Compound & Symmetry & Functional & Result \\
\hline
HgSb2 & No. 164 & r²SCAN+rVV10 & formation energy from the elements 0.0 eV atom⁻¹ \\
C4H18B10N2 & No. 15 & r²SCAN+rVV10 & elastic stiffness constant C11 27.2 GPa; elastic stiffness constant C12 10.4 GPa; elastic stiffness constant C13 10.0 GPa; elastic stiffness constant C22 17.4 GPa; elastic stiffness constant C23 6.9 GPa; elastic stiffness constant C33 29.5 GPa \\
KMgVBr6 & C2/c & r²SCAN+U+rVV10 shifted to the HSE06 gap & calculated E_onset − Eg 0.07 eV; absorption threshold for vertical transitions at α = 10 μm⁻¹ 4.57 eV; 589 nm absorption coefficient due to k-conserving transitions 0.00 per μm; maximum theoretical PV efficiency for a 0.5-micrometer-thick absorber (direct absorption only) 6.7 % \\
TlCu2HfBr8 & No. 2 & r²SCAN+rVV10 & density of states effective mass for electrons 4.2 m0; effective DOS Nc (T = 300 K) 2.2e+20 per cm³; energy separation to the next conduction band of the same spin 2.05 eV; effective mass (holes) 4.8 m0; valence-band density-of-states effective mass 3.9 m0; NV (300 K) 2e+20 per cm³ \\
NaLi6BiO6 & No. 166 & r²SCAN shifted to the HSE06 gap & n⊥c (λ = 589 nm) 1.89; refractive index nc at 589 nm 1.87 \\
CaMg7Ni5 & No. 44 & r2SCAN meta-GGA & volume 17 Å³ per atom \\
K4OsO4 & No. 12 & r2SCAN meta-GGA & magnetization M 0.0 μ_B/atom \\
MnFe3 & I4/mmm & r2SCAN meta-GGA & magnetization M 1.9 μ_B/atom \\